Simulation summary

1. OH-terminated amorphous Al2O3 (7.2 OH nm⁻²), inhibitor layer of HCOOH (bound by HCOOH + OH* → CHO2* + H2O), 1.11 nm² cell, 0.9 molecules per nm²: r²SCAN+rVV10 (remark: one patch of a glass that a learned potential made; sensitive to the site; the slab has a lower form) highest occupied level of the slab relative to vacuum -6.56 eV, conduction band minimum of the slab relative to vacuum -1.91 eV
2. SiC (#186), Na interstitial at the C-core 30° basal Shockley partial dislocation, 4H polytype, Burgers vector 1/3⟨1-100⟩, line along ⟨11-20⟩, glide plane (0001), core structure: glide set, with its core atoms paired along the line, one defect per 12.3 Å of line: HSE06 on r²SCAN geometries (remark: the same calculation in r2SCAN missed its lab check in Si) dislocation binding energy for a Fermi level 0.46 eV above the valence band maximum, positive if attractive 3.17 eV, dislocation binding energy for a Fermi level 2.39 eV above the valence band maximum, positive if attractive 3.39 eV
3. gas-phase reaction HfCp2Cl2 + SiF(OH)(OSiH3)2 → Hf(OSiF(OSiH3)2)CpCl2 + CpH, second reactant: a molecular model of a silanol beside a fluoride; surface modeled: silica: ωB97M-V//ωB97X-D3(BJ) Eckart tunnelling correction κ for the highest-energy TS at 100 °C 2.8, Eckart tunnelling correction κ for the highest-energy TS at 200 °C 1.9, Eckart tunnelling correction κ for the highest-energy TS at 300 °C 1.5, Eckart tunnelling correction κ for the highest-energy TS at 400 °C 1.4
4. clean (110) surface of tungsten, surface W atom (bonded to 10 W, and to Si and C of the adsorbate; 0.1 Å above the adsorbate-free surface's top heavy atom) beside the adsorbed product of the step SiMe3* → SiMe2* + Me* (earlier: SiMe3(NMe2) dissociates at its bond to NMe2), coverage 0.88 per nm²: r²SCAN on r²SCAN+rVV10 geometries (remark: the product may have lower forms) Bader charge on W in the ground state 0.11 e, q_Bader(W) with the core hole (hole charge included) -0.48 e
5. monoclinic ZrO2 (P21/c), interstitial N: r²SCAN (remark: the spin is unsure; a lower state may be missing) unpaired electron count at charge +3 0.0, unpaired electron count at charge +2 1, unpaired electron count at charge +1 0.0, unpaired electron count at charge 0 1, unpaired electron count at charge -1 0.0, m_loc(N), q = +2, PAW-sphere projection 0.52 μB
6. adsorbed COOH on Pt(111): optB88-vdW//rev-vdW-DF2 (remark: the same calculation in rev-vdW-DF2 missed its lab check) ΔE_form with H2O, CH4 and H2 gases as the energy reference 1.30 eV
7. cubic In2O3, O self-interstitial complexed with an O self-interstitial, charge +1, spin 1/2, about C1 symmetry, nucleus: In with 6 O at 2.09 to 2.23 Å, 2.2 Å from the atom with the most spin: PBEsol on HSE06 geometries (remark: the isotropic part lacks core polarization) ¹¹⁵In isotropic hyperfine constant -35.8 MHz, ¹¹⁵In dipolar hyperfine coupling T (A∥ = A_iso + 2T) -0.96 MHz
8. silicon dangling bond with three silicon back bonds near the interface of Al2O3 on SiO2/Si(001), 0.7 Å into the Si from interface 4, the lower (001) face of Si against SiO2, Fermi level at the VBM of Si, against H2 molecules: HISS (remark: one site in one model; not checked against measurements) E^f (q = +1), H-passivated site as reference 1.10 eV, E^f (q = 0), H-passivated site as reference 1.18 eV, E^f (q = -1), H-passivated site as reference 2.40 eV
9. gas-phase dissociation TeH(iPr) → TeH + iPr: PBE0-D3(BJ)//ωB97X-D3(BJ) (remark: not checked against measurements) bond cleavage energy at 0 K 1.99 eV
10. hydrogenated amorphous silicon (a-Si:H) containing 10% hydrogen (H12Si108 supercell), reaction Si-Si + H2O → Si-OH + H-Si of one molecule with one Si-Si bond, at one 2.45 Å bond picked for a low transition state, with the attacked Si bonded to 1 H and 3 Si, and the leaving Si to 4 Si at angles of 109°, 119° and 122° to the bond: PBE0-D3(BJ) on r²SCAN+rVV10 geometries (remark: barely checked against measurements; a learned potential made the glass; some cells of the glass have a lower form; probably about 0.2 eV too low, to judge by coupled cluster on molecules) transition-state energy relative to the gas-phase molecule and pristine glass 0.49 eV
11. bare ruthenium(0001), reaction Hf(MeCp)2Me(OMe) → C14H19HfO* + H* (by C-H scission; Hf(MeCp)2Me(OMe) = methoxo(methyl)bis(methylcyclopentadienyl)hafnium) at a full inhibitor layer of butanal (bound by butanal → C4H7O* + ½ H2; 3.8 per nm²), 1.57 nm² cell, gas at 10 Pa: transition-state theory on optB88-vdW//r²SCAN+rVV10 (remark: not checked against measurements; a product has no bond to the surface, and might desorb; assumes that the H is carried off; the inhibitors move aside, over an unknown barrier; with estimated vibrations) log10 of the net rate per site in s⁻¹ at 150 °C, ignoring competing reactions -11.6, log10 of the net rate per site in s⁻¹ at 250 °C, ignoring competing reactions -10.3, log10 of the net rate per site in s⁻¹ at 350 °C, ignoring competing reactions -9.3
12. baddeleyite-type HfO2, Hf self-interstitial, in its lowest form at each charge: HSE (remark: not checked against measurements) formation energy relative to the unstrained crystal at -1.5% hydrostatic volume strain, charge +2, Fermi energy at the valence band edge 287 meV, formation energy relative to the unstrained crystal at +1.5% hydrostatic volume strain, charge +2, Fermi energy at the valence band edge -320 meV, change in defect formation energy at -2% biaxial strain in the (001) plane for charge state +2, with the Fermi level at the VBM 258 meV, strain-induced shift in formation energy for charge state q = +2 with E_F at the valence band maximum, uniaxial stress along [100], ε = -1% 6 meV, strain-induced shift in formation energy for charge state q = +2 with E_F at the valence band maximum, uniaxial stress along [100], ε = +1% -19 meV
13. a-GaZnO (Ga:Zn = 1:5), O atom (bonded to 1 Ga and 3 Zn; 3.56 Å from the defect) at an O vacancy (charge 0; the missing O was bonded to 4 Zn; nearest metals Zn at 1.6 Å, Zn at 1.7 Å, Zn at 1.7 Å, Zn at 1.9 Å and Zn at 3.7 Å): LAK on r²SCAN geometries (remark: such values missed their lab check; a learned potential made the glass) ¹⁷O quadrupole coupling constant (C_Q) -2.88 MHz
14. a 4-atom Au cluster on bare Ge(100), with buckled dimers (p(2×2)): r²SCAN+rVV10 (remark: this method missed its lab check; reactions weren't searched for, so a lower one may exist) relative energy of the surface-bond-cleaving geometry versus the lowest-lying intact geometry -0.53 eV
15. GaInZnO4 (#160), Al-on-In substitution, ordered model, neutral: HSE (remark: its small supercell probably lowers the symmetry) Al–O distance to the 2 nearest O neighbors 1.99 Å, stretching force constant between aluminum and each of its 2 nearest oxygen atoms 0.9 eV/Å², Al–O distance (3rd to 5th nearest O atoms) 2.00 Å, Al–O bond-stretching force constant k (3rd–5th closest O atoms) 0.5 eV/Å², Al–O distance (6th nearest O atom) 2.02 Å, k_stretch(Al–O) for the 6th nearest O 0.0 eV/Å²
16. 3R-MoS2 (R3m), Mg on Mo's site, in the growth that favours it most, with chemical potentials relative to the elements of -3.38 eV for Mg and -2.94 eV for Mo: r²SCAN+rVV10 with HSE06 band edges (remark: not checked against measurements) formation energy (charge +2, Fermi level at VBM) 4.74 eV, formation energy (charge 0, Fermi level at VBM) 3.97 eV
17. one extra H2O molecule (intact or dissociated into two OH groups) in amorphous In-Ga-Zn-O (In:Ga:Zn = 1:1:4), at a site beside a void where it rests at charge 0 as two hydroxyls, with O bonded to Zn at 2.11 Å, In at 2.26 Å, and O bonded to Zn at 1.97 Å, Zn at 2.08 Å, Zn at 2.18 Å, Fermi level at the conduction band minimum, against water vapour: HSE06 (relaxed in HSE06) (remark: a learned potential made the glass; not checked against measurements, and a related check on crystals missed; without dispersion; one site in one model; includes a lasting rearrangement of the glass) ΔE_f (charge 0) -0.87 eV
18. bulk CoCl2 (R-3m), etch reaction CoCl2(s) + TMEDA(g) → CoCl2(TMEDA)(g) (TMEDA = tetramethylethylenediamine): RPBE//r²SCAN+rVV10 (remark: only r2SCAN+rVV10 has a lab check's verdict) overall reaction energy per atom removed -0.65 eV
19. the gas-phase dissociative ionization e⁻ + GaF(OH) → GaF + OH⁺ + 2 e⁻: PBE0-D3(BJ)//ωB97X-D3(BJ) (remark: not checked against measurements) thermodynamic threshold (T = 0 K) 14.84 eV
20. bare copper(111), reaction C6H4N3* + H2O → benzotriazole + OH* at a full inhibitor layer of benzotriazole (bound by benzotriazole → C6H4N3* + ½ H2; 4.7 per nm²), 1.48 nm² cell, gas at 10 Pa: transition-state theory on optB88-vdW//r²SCAN+rVV10 (remark: r2SCAN+rVV10 missed its lab check on layers' densities and losses) lg of the reactive collision probability at the surface at 250 °C -7.5
21. β-Ga2O3, Hg-on-Ga substitution, on the Ga site with 6 O neighbours at a mean 2.00 Å, net spin 2 μB at charge +1 and 1 μB at charge 0: DD-r²SCAN (remark: the host also self-traps holes; such values missed their lab check) vertical optical emission energy, defect to valence band, charge 0 before capture 0.86 eV, Franck-Condon photoionization energy for hole release from charge +1 2.63 eV
22. reaction Rh(acac)(CO)2* → Rh(CH3C(O)CHC(CH2)O)(CO)2* + H* on Rh(111) precovered with 23.5 B per nm², 1.57 nm² cell, acac: acetylacetonate: optB88-vdW//rev-vdW-DF2 (remark: the same calculation in rev-vdW-DF2 missed its lab check on clean surfaces' barriers; the surface itself rearranges; the layer has a lower arrangement that the search missed; the barrier may be too high, as the path starts above the reactants' lowest state; the search may have missed a lower arrangement of the layer) activation barrier relative to the adsorbed reactant 2.23 eV
23. gaseous V(NMe2)3⁺, doublet, cation of: tris(dimethylamido)vanadium: ωB97X-D3(BJ) smallest vanadium–nitrogen internuclear separation (central atom to ligand) 1.773 Å, maximum V–N distance (central atom to ligand) 1.815 Å, minimum N-V-N angle 111 °, maximum N–V–N valence angle 117 °
24. gas-phase reaction Ta(OMe)5 + H2S → Ta(OMe)4(SH) + MeOH: CCSD(T)//PBE0-D3(BJ) (remark: not checked against measurements) molar enthalpy of reaction, Δ_rH_m, at 298 K 22.0 kJ/mol
25. polar orthorhombic (Pca21) HfO2 with Ti on 6.25% of the cation sites, (111) film at 0% biaxial strain, one quasi-random Hf30Ti2O64 cell: r²SCAN+rVV10 average volume per cation 32.80 Å³, ⟨δ_polar⟩ of the anions from fluorite sites 0.284 Å, mean biaxial stress (tension positive) -0.2 GPa
26. a-GaZnO (Ga:Zn = 5:1), O atom (neighbours Ga at 1.80 Å (which has 3 O), Ga at 1.91 Å (5 O), Zn at 1.95 Å (5 O); 2.93 Å from the defect) at an O vacancy holding one H (charge 0; as H on metal; the missing O was bonded to 3 Ga; nearest metals Ga at 1.9 Å, Ga at 1.9 Å, Ga at 2.0 Å, Ga at 3.6 Å and Zn at 3.7 Å): LAK on r²SCAN geometries (remark: not checked against measurements; a learned potential made the glass; this form is never the stable one in HSE06) isotropic hyperfine interaction constant of the ¹⁷O nucleus -49.5 MHz, smallest-magnitude ¹⁷O A-tensor principal component -39.1 MHz, ¹⁷O hyperfine coupling A_yy (intermediate-magnitude principal value) -39.4 MHz, principal ¹⁷O hyperfine coupling constant of largest magnitude -70.0 MHz
27. α-cristobalite SiO2(101) slab with 0.6 HF nm⁻² adsorbed on its F-covered face (initially 4.9 F nm⁻²), 1.63 nm² cell: r²SCAN+rVV10 (remark: a rebuilt layer, which a real surface needn't reach) HOMO level of the slab's upper half relative to vacuum -9.02 eV, local LUMO energy in the slab's upper half (vacuum level as zero) -2.09 eV
28. GaP, Cu-on-Ga substitution: HSE (remark: this method missed its lab check on levels) ZPL energy for electron capture by the -1 charge state 1.37 eV, relaxation energy for electron capture in charge state -1 0.16 eV, average phonon energy ⟨ħω⟩ for electron trapping at a defect of charge -1 32 meV, lower bound on the Huang–Rhys factor S for electron capture in charge state -1 5.1, classical barrier for electron capture by multiphonon emission at a center of charge -1 2.25 eV, PL peak position for radiative electron capture by the -1 charge state 1.21 eV
29. gas-phase dissociative ionization e⁻ + PMe → P⁺ + CH3 + 2 e⁻: B2GP-PLYP-D3(BJ)//ωB97X-D3(BJ) (remark: not checked against measurements) thermodynamic threshold (T = 0 K) 13.00 eV
30. a-In–Ga–Zn–O with cation ratio In:Ga:Zn = 2:2:1, O atom (bonded to 2 In, 1 Ga and 1 Zn; 3.61 Å from the defect) at interstitial H (charge -1; as H on metal; nearest metals In at 1.9 Å, In at 2.0 Å, Ga at 2.8 Å, Ga at 3.0 Å and In at 3.3 Å): r²SCAN (remark: not checked against measurements; a learned potential made the glass; usually not the lowest form at this charge; without the cell's charged background, about 0.2 eV higher per unit of positive charge; with the core hole its sign may differ) O 1s binding energy shift without final-state effects, relative to the O average in the defect-free film 0.04 eV, initial-state contribution to the O 1s binding energy shift, referenced to the same atom with no defect present -0.05 eV
31. N dangling bond (backed by two Ga and one Al) near the interface of Si3N4 on the polar faces of Al0.25Ga0.75N, 1.0 Å into the Al0.25Ga0.75N from interface 2, the N face, (000-1), of Al0.25Ga0.75N against Si3N4: HISS (remark: one site in one model; a metastable level in HSE06; the defect moves or rebonds away from this site; a nearby site is lower; a lower state of another sort isn't counted; the same calculation in HSE06 failed its lab check on Si and SiC) E_t − E_v (+1/0), Al0.25Ga0.75N 2.33 eV, E_t − E_v (0/-1), Al0.25Ga0.75N 1.55 eV
32. [CoCl2(OH)(H2O)2]⁻ anion in water, trigonal bipyramidal, quartet: B3LYP-D4/C-PCM with no outer waters highest harmonic vibrational frequency 3826 1/cm